| Crystal | Space group | Method | Lattice constant a [Å] | Lattice constant c [Å] |
|---|---|---|---|---|
| VTiCN | R3m | r²SCAN | 2.967 | 14.62 |